DFT results

Crystal, Symmetry, Case, experimental value, Theory, Ionization energy [eV]
CuBe₂GaSe₄(102) slab, No. 121, -, -, r2SCAN, 5.21
Bi₂(CN₂)₃(011̄2) slab, No. 167, -, -, r2SCAN, 5.87
Sc₂Ga₄O₉(112̄2) slab, No. 193, -, -, r2SCAN, 7.23
Na3Ge3SbSi2O14, P321, (10-12) surface, -, r2SCAN, 5.87
fergusonite yttrium niobate(010) slab, -, -, -, LDA, 7.78
Sc₃SbS₃(100) slab, No. 214, -, -, r2SCAN, 4.63
Li₃Sb(OH)₆Cl₂(022̄1) slab, No. 166, -, -, r2SCAN, 7.79
calcium orthovanadate(112̄0) slab, No. 167, -, -, r2SCAN, 5.86
Ca9Bi2Te6, Cmc21, (130) surface, -, r²SCAN+rVV10, 3.91
Sr₄ThO₂(O₂)₄(121) slab, No. 87, -, -, r2SCAN, 4.19
cadmium germanium nitride(110) slab, No. 122, -, -, r²SCAN+rVV10, 5.82
κ-gallium(III) oxide(010) slab, -, -, -, r2SCAN, 7.40
BaSb₂Te₄(0001) slab, No. 166, -, -, r²SCAN+rVV10, 5.57
AgCd₃Pd(PO₄)₃(110) slab, No. 15, -, -, r²SCAN+rVV10, 5.15
BaO, P63/mmc, (0001) surface, BaO (Fm-3m): ionisation energy = 5 eV (photoemission threshold), r2SCAN, 3.13
Sr5O2(AsO4)2, P4212, (100) surface, -, r2SCAN, 4.06
KNiVS₄(001) slab, No. 136, nonmagnetic calculation, -, r²SCAN+U+rVV10, 4.43
BeCN₂(110) slab, No. 36, -, -, r2SCAN, 5.91
Ba₃Au(PF₆)₈(010) slab, No. 42, -, -, r2SCAN, 6.65
LaAlBr₆(010) slab, No. 2, -, -, r2SCAN, 7.77
TeO2, P41212, (104) surface, -, r²SCAN+rVV10, 4.93
thallium(I) oxide(0001) slab, No. 194, -, -, r²SCAN+rVV10, 4.80
MgPtAl₂O₆(101) slab, No. 2, -, -, r2SCAN, 5.85
CuP15, P21/c, (011) surface, -, r2SCAN, 5.45